First-principles data

## TiSiGe (space group Fdd2), +3% uniaxial strain along [100], other dimensions held
MACE-MPA-0 (machine-learned potential) results
elastic strain energy: 9.755 meV/atom
uniaxial tensile stress (negative in compression): 6.500 GPa

## TaMoAsP (space group Imm2), +1.5% uniaxial strain along [100], other dimensions held
PET-OMat-S (machine-learned potential) results
elastic strain energy: 3.181 meV/atom
uniaxial tensile stress (negative in compression): 4.062 GPa

## CaTi2O4 (space group Cmcm), +1.5% shear strain between [100] and [001]
PET-OMat-S (machine-learned potential) results
elastic strain energy: 0.729 meV/atom
shearing stress: 1.391 GPa

## BaSbH (space group P1), under biaxial strain of +1.5% in the (010) plane
DFT-PBEsol results
remark: doubtful
elastic strain energy: 1.458 meV/atom

## MnP-type vanadium(II) sulfide, under biaxial strain of -2.4% in the (010) plane
DFT (r2SCAN) results
remark: doubtful
elastic strain energy: 15.86 meV/atom

## β-brass (CuZn) (space group Pm-3m), +0.75% biaxial strain in the (111) plane
PET-OMAD-S (machine-learned potential) results
elastic strain energy: 1.170 meV/atom
mean biaxial stress (tension positive): 2.001 GPa

## W2RuCo5 (space group Amm2), uniaxial strain ε = -1.5% along [010]
PET-OMat-S (machine-learned potential) results
elastic strain energy: 3.504 meV/atom
uniaxial tensile stress (negative in compression): -6.205 GPa

## Hf4WN4 (space group I4/m), +3.6% biaxial strain in the (100) plane
MACE-MPA-0 (machine-learned potential) results
elastic strain energy: 37.43 meV/atom
mean biaxial stress (tension positive): 12.71 GPa